Computed values

When a surface O atom (bonded to 3 Zr, and to Zr of the adsorbate; 0.7 Å below the adsorbate-free surface's top heavy atom) beside the adsorbed product of the step (O)2Zr(C5H5)(NMe2)* + H2O → (O)2Zr(C5H5)(OH)* + HNMe2 (earlier: ZrCp(NMe2)3 binds at O-H and loses NMe2 as HNMe2, then the grafted group loses NMe2 as HNMe2 to another O-H) on surface-hydroxylated m-ZrO2(-111) (4.5 OH_br/nm²) (coverage = 0.75/nm2) is calculated with PBEsol ΔSCF on r²SCAN+rVV10 geometries (remark: its lab check passed, but had no case like this; the product may have lower forms), the core-level O 1s binding energy (from the vacuum level of the adsorbate-free surface, calibrated to one measured line) is 534.85 eV and the core-level O 1s binding-energy shift (relative to the substrate's own line) is 0.02 eV.
When Al2O3 in R-3c (α-Al2O3 structure type, shear plane (0001), shear direction [1-100], other σ_ij = 0) is calculated with r²SCAN, the strain energy (at 1.4% shear strain) is 0.8 meV/atom, the strain energy (at 3.5% shear strain) is 4.8 meV/atom, the strain energy (at 7% shear strain) is 18.7 meV/atom, the strain energy (at 10.5% shear strain) is 40.6 meV/atom, the strain energy (at 14% shear strain) is 68.3 meV/atom and the strain energy (at 17.5% shear strain) is 98.7 meV/atom.
When wz-AlN with a cation-site Sc concentration of 8.33% ((0001) layer under equibiaxial strain of +2%, one Al44Sc4N48 special quasi-random cell, domain-wall-free polarity inversion through the h-BN-like layered structure) is calculated with GGA-PBEsol (remark: the same calculation in r2SCAN+rVV10 missed its lab check; real films switch at far lower fields), the intrinsic coercive field from the path's steepest slope (forward) is 21.8 MV/cm and the intrinsic coercive field from the path's steepest slope (backward) is 21.9 MV/cm.
When an ordered monolayer of the phosphonic acid C10H6F17O3P (R-PO(OH)2 → RPO3* + H2, R = 1H,1H,2H,2H-perfluorodecyl) on pristine Ru(0001) is calculated with r²SCAN+rVV10 on rev-vdW-DF2 geometries (remark: not checked against measurements; a small difference, which magnifies errors), the reaction energy per added molecule (on going from 2.27 to 2.65 per nm², negative if favourable) is -4.3 eV and the reaction energy per added molecule (on going from 2.65 to 3.17 per nm², negative if favourable) is -3.5 eV.
We ran r²SCAN on an O atom (bonded to 3 In and 1 Ga at 1.87 to 2.21 Å) in a-InGaO (In:Ga = 3:1) (melt-quench model no. 4, without defects) (remark: such values missed their lab check; a learned potential made the glass; the sign means little, as η is near 1) and found that its quadrupole coupling C_Q of ¹⁷O is -2.68 MHz and its field-gradient asymmetry η is 0.98.
We ran LAK on r²SCAN geometries on an O atom (bonded to 2 In and 2 Zn; to 1 In and 2 Zn without the defect; 2.50 Å from the defect) at interstitial H (charge -1; as H on metal; nearest metals Zn at 1.7 Å, In at 2.0 Å, Ga at 2.9 Å, Zn at 2.9 Å and Zn at 3.2 Å) in amorphous In-Ga-Zn-O (In:Ga:Zn = 3:1:2) (remark: such values missed their lab check; a learned potential made the glass; usually not the lowest form at this charge) and found that its quadrupole coupling C_Q of ¹⁷O is -2.69 MHz.
When one W atom on free-standing monolayer 1H-WS2 with a vacancy of one W and three of its S neighbours (cut from the upper face) (TS for passing through the sheet) is calculated with r²SCAN+rVV10 (remark: the spin state depends on the k-mesh; the top is a crossing of two electronic states), the Hirshfeld moment of W is 0.00 μB and the net spin moment is 0 μB.
We ran RPBE//rev-vdW-DF2 on CHCHC(ads) → CHC(ads) + CH(ads) on mixed-terminated (Hf/N) HfN(100) (remark: the program warned about an electronic state) and found that its activation barrier from the adsorbed reactant is 1.89 eV.
We ran rev-vdW-DF2 on the formation of CH2* and H* from CH3* on the Mo/N-terminated β-Mo2N(001) slab and found that its C-H distance in the transition state (breaking bond) is 1.70 Å, its magnitude of the transition state's imaginary frequency (rigid slab) is 789 cm-1, its net Bader charge on the adsorbate in the transition state is -0.73 e and its zero-point correction to the forward barrier is -0.15 eV.
We ran a collision-limit estimate on PBE0-D3(BJ) on the gas-phase reaction WCl4(OH)2 → WCl3(OH)2 + Cl (remark: not checked against measurements) and found that its log10 of an upper bound on the high-pressure rate constant in s⁻¹ (200 °C) is -7.6, its log10 of an upper bound on the high-pressure rate constant in s⁻¹ (300 °C) is -3.2 and its log10 of an upper bound on the high-pressure rate constant in s⁻¹ (400 °C) is -0.1.
We ran r²SCAN+rVV10 on the removal of one surface atom as Ni(g) on NiAl(110) + 4.3 H/nm² (adsorbed on the bare surface) (surface area of 0.92 nm² per cell) (remark: not checked against measurements; an upper bound) and found that its removal energy (at the easiest site found, with any ligands taken from the surface) is 5.81 eV.
When tetragonal (P42/nmc) ZrO2 with Tm on 18.8% of the cation sites and compensating vacancies on 4.69% of the O sites (stress-free, one quasi-random Zr26Tm6O61 cell) is calculated with GGA-PBEsol (remark: not checked against measurements; nearer to cubic than to tetragonal), the mean optical permittivity is 5.31.
When the 13 non-hydroxyl O atoms (those within 4 Å of the defect) at interstitial H (charge -1; as a hydroxyl; nearest metals Ga at 2.4 Å, Zn at 2.6 Å, Ga at 2.6 Å, In at 2.7 Å and In at 2.9 Å) in a-InGaZnO4 cooled at a rate of 3 × 10¹² K/s is calculated with r²SCAN (remark: not checked against measurements; a learned potential made the glass; metals trap two of the electrons, and in HSE06 such forms are almost never as stable as charge +1; includes a lasting rearrangement of the glass; without the cell's charged background, about 0.2 eV higher per unit of positive charge), the mean initial-state O 1s binding-energy shift (relative to the same atoms without the defect) is -0.13 eV.
We ran DLPNO-CCSD(T)/CBS//B3LYP-D4 plus ωB97M-V/SMD solvation on the aqueous reaction HF + Hf(OH)3(OAl(OH)2(H2O)) → Al(OH)3(H2O) + HfF(OH)3 (undissociated molecules at 1 mol/L in pure water, no explicit solvent) (remark: checked against only a few measurements; the continuum hydrates HF too weakly) and found that its Gibbs energy of reaction at 25 °C is -36.8 kJ/mol.
We ran optB88-vdW//r²SCAN+rVV10 on the reaction Si-H* + HfCl4 → Si-Cl* + HfHCl3 on (101) face of α-cristobalite (SiO2) bearing 4.9 silicon–hydrogen bonds per square nanometer (A = 1.63 nm² per cell) (remark: r2SCAN+rVV10 missed its lab check on barriers) and found that its activation barrier (from the adsorbed state) is 1.16 eV and its transition-state energy (relative to the separated reactants) is 0.65 eV.
We ran r²SCAN+rVV10 on the band of the As-H stretch of AsH bonded to three Al (one mode per cell) at the reacting site after the step AsH2C(CH3)3(g) → AsHC(CH3)3* + H* (at two bonded surface atoms (bare Al and bare As)) on clean AlAs(110) (1.4 nm² cell) (remark: not checked against measurements; the product may have lower forms) and found that its infrared intensity (per cell, field normal to the surface) is 3.5 km/mol.